amorphous In-Zn-O with In:Zn = 2:1, O atom (of a hydroxyl; neighbours In at 2.25 Å (which has 6 O), In at 2.29 Å (6 O), In at 2.30 Å (6 O); H at 0.983 Å; 0.98 Å from the defect) at interstitial H (charge +1; as a hydroxyl; nearest metals Zn at 2.4 Å, In at 2.5 Å, In at 2.6 Å, In at 2.7 Å and Zn at 2.8 Å); HSE06 ΔSCF on r2SCAN geometries (remark: a learned potential made the glass; without the cell's charged background, about 0.2 eV higher per unit of positive charge); core-level O 1s binding-energy shift (relative to its element's mean in the defect-free film) 1.76 eV
α-cristobalite SiO2(101) with 4.9 single silanols per nm², band of the Si-O stretch of O bonded to Si and Y (the higher in wavenumber of 2 such; one mode per cell) at the reacting site before the step Y-O-H* + HfCl4 → Y-O-HfCl3* + HCl (earlier: YCp3 binds at O-H and loses Cp as CpH, then H2O replaces the grafted group's Cp with OH, releasing CpH (twice)), 1.6 nm² cell; rev-vdW-DF2 (remark: not checked against measurements; one OH had gained or lost an atom beforehand, which the equation doesn't show); infrared intensity (per cell, field normal to the surface) 320 km/mol
clean RuO₂(110) surface, etch step *OH + *OH → *O + H2O(g) (H2O forming from OH and a neighbouring OH; once the site has reacted with 2 HBr), 1.18 nm² cell; rev-vdW-DF2//r2SCAN+rVV10 (remark: not checked against measurements; its electronic state is in doubt; r2SCAN+rVV10's magnetism here may be an artefact; the initial surface may have a lower form); reaction energy (to the separated products) 2.73 eV; reaction energy (to the adsorbed products, before desorption) 0.91 eV
near-interfacial C_i defect in a SiO₂/Si₃N₄ stack, 1.3 Å into the amorphous SiO2 from interface 2, bonded to 1 N + 1 O + 1 Si at charge +2, bonded to 1 O + 2 Si at charge -2; TASK (remark: one site in one model; one charge is only metastable; the defect moves or rebonds away from this site; its depth differs with its charge; the same calculation in HSE06 missed its lab check); transition level above valence band of amorphous Si3N4 (+2/0) -0.75 eV; transition level above valence band of amorphous Si3N4 (+1/0) -1.55 eV
monoclinic HfO2 (P21/c), C on O's site next to Mg on Hf's site, charge +1, spin 1/2, on the O site with 3 Hf at a mean 2.08 Å, about C1 symmetry, nucleus: Mg with 6 O at 1.97 to 2.46 Å and 1 C at 2.16 Å, part of the defect, 2.16 Å from the atom with the most spin; r2SCAN on HSE06 geometries; quadrupole coupling eQVzz/h of ²⁵Mg 10.8 MHz; net spin on the atom (in its Voronoi cell) 0.048 electrons
WSi2 (I4/mmm), added Sb atom, having taken the site of one Si, which it pushed off; DFT-r2SCAN; magnetic moment of Sb 0 μB; relaxation volume 28.9 Å³; shortest Sb-W distance 2.69 Å; shortest Sb-Si distance 2.74 Å
ordered Hf₀.₅Zr₀.₅O₂ (Pc, #7), fluorine–scandium complex (F_O–Sc_Hf), an ordered alloy, in its lowest form at each charge; DFT-HSE06 (remark: not checked against measurements); relaxation volume (charge -2, Fermi level at the valence band top) 6.0 Å³; relaxation volume (charge -2, Fermi level at the conduction band bottom) 2.5 Å³; slope of the formation energy with tensile biaxial strain in the (001) plane (charge -2, Fermi level at the valence band top) -39 meV/%; slope of the formation energy with tensile strain under uniaxial stress along [100] (charge -2, Fermi level at the valence band top) 45 meV/%
clean α-Al₂O₃(11̄02), surface Al atom (bonded to 5 O, and to O of the adsorbate; 0.2 Å below the adsorbate-free surface's top heavy atom; one of 2 alike) beside reacted acetic acid (split into C2H3O2 (on Al) and H (on O)), coverage 0.82 per nm²; PBEsol ΔSCF on r2SCAN+rVV10 geometries (remark: other products may be lower); core-level Al 2p3/2 binding-energy shift (relative to the substrate's own line) 0.16 eV
Si₂H₆* + Cl* → SiH₃SiH₂* + HCl* on Co/Si-terminated CoSi(100) with 8.5 Cl/nm² precoverage, 1.17 nm² cell; harmonic transition-state theory on optB88-vdW//rev-vdW-DF2 (remark: the same calculation in rev-vdW-DF2 missed its lab check on clean surfaces' barriers; the surface itself rearranges; it may split as it lands; the layer rearranges into a higher form than its reference, and a lower one may exist); log10 of the forward rate constant in s⁻¹ (200 °C, per site at unit coverages) -9.8; log10 of the forward rate constant in s⁻¹ (300 °C, per site at unit coverages) -6.2; log10 of the forward rate constant in s⁻¹ (400 °C, per site at unit coverages) -3.7
B2H6 adsorbed on chlorinated rutile TiO2(110), with 2.6 terminal Cl and 2.6 bridging Cl per nm², coverage 0.87 per nm², intact; ωB97M-V//r2SCAN+rVV10 (remark: not checked against measurements; depends on the slab's thickness; at best metastable, as a reacted form is lower in r2SCAN+rVV10); adsorption energy (negative if bound) -0.74 eV
an N dangling bond (backed by two Si and one Ga) near the interface of Si3N4 on the polar faces of Al0.25Ga0.75N, 1.3 Å into the amorphous Si3N4 from interface 1, the metal face, (0001), of Al0.25Ga0.75N against Si3N4, Fermi level at the VBM of Al0.25Ga0.75N, against H2 molecules; DFT-r2SCAN (remark: one site in one model; the carrier is trapped on other atoms nearby; not checked against measurements); formation energy from the H-passivated site (charge 0) 2.03 eV
sphalerite-type GaN with Li and Zr occupying 8.33% and 16.7% of the cation sublattice, respectively, stress-free, one quasi-random Ga36Zr8Li4N48 cell; r2SCAN+rVV10; mean Bader charge of Ga 1.63 e; mean Bader charge of Li 0.88 e; mean Bader charge of Zr 2.27 e; mean Bader charge of N -1.67 e